ordered Hf0.5Zr0.5O2 [Pc], (N_O–N_O) defect complex, polar orthorhombic phase, Hf and Zr in alternating (001) planes, charge state +1, S = 1/2, at the O site with 1 Hf and 2 Zr neighbours (mean 2.11 Å) and the O site with 1 Hf and 2 Zr neighbours (mean 2.11 Å), approximate C1 symmetry by PBEsol on HSE06 geometries => combined contribution of all hafnium atoms to the net spin magnetisation 0.05 electrons, combined contribution of all nitrogen atoms to the net spin magnetisation 0.79 electrons, combined contribution of all oxygen atoms to the net spin magnetisation 0.11 electrons, combined contribution of all zirconium atoms to the net spin magnetisation 0.06 electrons
monoclinic hafnium dioxide [P2_1/c], (Ta_Hf–Sc_Hf) defect complex, charge state +1, total spin 1/2, approximate point group C1 by r²SCAN on HSE06 geometries => combined contribution of all hafnium atoms to the net spin magnetisation -0.04 electrons, combined contribution of all oxygen atoms to the net spin magnetisation 1.05 electrons, combined contribution of all scandium atoms to the net spin magnetisation -0.01 electrons, combined contribution of all tantalum atoms to the net spin magnetisation 0.00 electrons